DFT results

Q: What does PBE0-D3(BJ)//ωB97X-D3(BJ) give for gaseous AlCl2(OEt) (name: dichloro(ethoxo)aluminium) (remark: not checked against measurements)?
A: The vertical ionization energy is 10.59 eV, the AIE is 9.80 eV, the adiabatic electron affinity is 1.02 eV and the anion vertical electron detachment energy (VEDE) is 2.41 eV.

Task: estimate the RPBE result for off-center Cl_Nb in cubic Nb (Im-3m, cubic) (remark: not checked against measurements).
Answer: ΔE_f relative to the most stable Cl site 0.10 eV

Q: What does r2SCAN on r2SCAN+rVV10 geometries give for a Cl atom (bonded to Ta; one of 5 alike) of intact adsorbed TaCl5 on surface of dried amorphous SiO2, with exposed Si atoms under strain and 1.4 free OH per square nanometre (0.69 nm⁻² coverage) (remark: one small patch, and a learned potential made the glass; the surface is metastable, as it has a lower form; at best metastable, as a reacted form is lower; a bond of the surface opens)?
A: The Bader effective charge of chlorine in the ground state is -0.53 e, the final-state Bader charge of Cl, including the core-hole charge is 0.10 e, the Bader electrons gained by the adsorbate upon core-hole creation (overestimates the charge transfer) is 0.15 and the difference between the highest and lowest initial-state Cl 2p3/2 shifts of like atoms is 0.18 eV.

Q: What does r2SCAN+rVV10//rev-vdW-DF2 give for C6* (chain) → CCCC* + C2* on Al/Co-terminated CoAl(110) (chain-C6: a chain of bare carbon atoms) (remark: not checked against measurements; the program warned about an electronic state; the slab's lower magnetic state isn't used)?
A: The reaction energy with each species adsorbed separately is -0.18 eV.